With DFT (r2SCAN), we obtain for Sc<sub>4</sub>FeAl<sub>3</sub> (space group P4/mmm, no. 123) (+1.6% biaxial strain in the (001) plane) a mean density of states in a window of roughly ±0.2 eV centred on E<sub>F</sub> of 0.314 states/eV per atom and a ⟨σ<sub>∥</sub>⟩ (tension positive) of 1.651 GPa.